First-principles data

Task: estimate the HSE06+D3 result for a 2D form of monoclinic ScSb5Se3Te6 in Cm (1L).
Answer: nearest-neighbor distance averaged over all atoms 2.863 Å, distance between the outermost atomic planes 7.123 Å, cell parameter a 4.125 Å and b lattice parameter 21.61 Å

Task: estimate the GGA-PBEsol result for monoclinic IrSnTe4(010) in C2/m (6.1 Å thick).
Answer: nearest-neighbor distance averaged over all atoms 2.640 Å, height difference between the highest and lowest nuclei in the film 4.538 Å and shortest interatomic contact 2.521 Å